According to r2SCAN+U+rVV10, MnBa$_{2}$SbO$_{6}$ in I4/mmm, tetragonal has a ρ of 6.83 g/cm3.